Simulation summary

Compound, Space group, Case, experiment, Theory, Remark, γ_surf [J/m²]
Al1 B1 N2, P3m1, "(11-20) surface, t_film = 5.7 Å", -, PBE, doubtful: it includes the strain energy of another functional's geometry, 0.66
theta-Al2Cu, I4/mcm, "(101) surface, t_film = 5.6 Å", -, r²SCAN, -, 1.22
K1 Ni2 Se2, I4/mmm, "(100) surface, t_film = 3.9 Å", -, WC, -, 0.49
C1 N1 Na1 O1, R3m, "(11-20) surface, t_film = 3.5 Å", -, r2SCAN+rVV10, doubtful: it includes the strain energy of another functional's geometry, 0.29
Ge1 Ni1 Pd1 Si1, Pmn21, "(100) surface, t_film = 6.8 Å", -, AM05, doubtful: it includes the strain energy of another functional's geometry, 1.58
wurtzite CdS, -, "(10-10) surface, t_film = 3.6 Å", -, PBE, -, 0.24
ordered Mg0.5Zn0.5O, P3m1, "(11-20) surface, t_film = 4.9 Å", -, PET-MAD-S 1.6+D3(BJ) (machine-learned potential), -, 1.58
O3 S1 Sc4 Se2, C2, "(100) surface, t_film = 13.2 Å", -, MACE-MPA-0 (machine-learned potential), "doubtful: the cells may differ in a second way, such as a distortion that only some of them made, so their differences needn't come from the stated change", -0.06
Bi1 Cu1, P63/mmc, "(11-20) surface, t_film = 11.1 Å", -, PBE, -, 0.58
Nb1 Sc1 Si2, Pmc21, "(010) surface, t_film = 5.2 Å", -, MACE-MPA-0 (machine-learned potential), -, 1.79
SrCa2F6, Immm, "(110) surface, 6.5 Å film", -, PBE, -, 0.34
Lu1 Pd3, Pm-3m, "(111) surface, t_film = 9.3 Å", -, PBE, doubtful: it includes the strain energy of another functional's geometry, 1.40
theta-Al2O3, C2/m, "(100) surface, t_film = 11.5 Å", Al2O3 (phase not stated): mean surface energy = 0.9 J/m², PBE, doubtful: it includes the strain energy of another functional's geometry, 0.65
InGa2AlP4, Cm, "(010) surface, 9.8 Å film", -, PET-MAD-S 1.6 (machine-learned potential), -, 0.75
Re1 S1 Te1, F-43m, "(001) surface, t_film = 5.1 Å", -, PBE+rVV10L, doubtful: it includes the strain energy of another functional's geometry, 0.72
Al1 Ga2 In2 P5, R3m, "(11-20) surface, t_film = 6.0 Å", -, revPBE+D3(BJ), doubtful: it includes the strain energy of another functional's geometry, 1.07
ordered PbS0.5Se0.5, P4mm, "(110) surface, t_film = 12.3 Å", -, LDA, doubtful: it includes the strain energy of another functional's geometry, 0.27
D019 NbCo3, -, "(0001) surface, t_film = 8.3 Å", -, LDA, doubtful: it includes the strain energy of another functional's geometry, 3.17
Ni2GeSi, Pmc21, "(010) surface, 16.9 Å film", -, PET-OMat-S (machine-learned potential), -, 1.80
Ni1 Pt1 Si2, Pmn21, "(100) surface, t_film = 5.3 Å", -, LDA, doubtful: it includes the strain energy of another functional's geometry, 2.08
Al1 In1 O3, R3c, "(11-20) surface, t_film = 10.3 Å", -, PBEsol, -, 1.43
TiPtSiGe, Pmc21, "(010) surface, 19.6 Å film", -, PBE, -, 1.36
H1 In1 O2, Pmn21, "(100) surface, t_film = 6.6 Å", -, PBE, doubtful: it includes the strain energy of another functional's geometry, 1.01
Cd3SSeTe, P3m1, "(11-20) surface, 4.4 Å film", -, PBEsol+D3(BJ), doubtful: it includes the strain energy of another functional's geometry, 0.43
ordered Hf0.5Ti0.5N, P4/nmm, "(100) surface, t_film = 9.4 Å", -, PET-OMAD-S (machine-learned potential), -, 2.77
ordered Ta0.5Nb0.5N, Pmm2, "(010) surface, t_film = 7.3 Å", -, PBEsol, -, 3.34
Mo1 Si4 Ti1, F222, "(110) surface, t_film = 6.1 Å", -, MACE-MPA-0 (machine-learned potential), -, 2.35
Ga2 Y1, P6/mmm, "(11-20) surface, t_film = 4.2 Å", -, PBEsol, doubtful: it includes the strain energy of another functional's geometry, 1.39
monoclinic TiO, -, "(100) surface, t_film = 14.1 Å", -, CHGNet 0.3.0 (machine-learned potential), -, 0.73
Ge1 Mo1 Si1, I4mm, "(110) surface, t_film = 9.2 Å", -, PET-OMAD-S (machine-learned potential), -, 1.87
zinc-blende BP, F-43m, "(110) surface, 6.4 Å film", -, PBE, -, 1.94
O3-NaCoO2, R-3m, "(11-20) surface, 7.2 Å film", -, WC, doubtful: it includes the strain energy of another functional's geometry, 1.91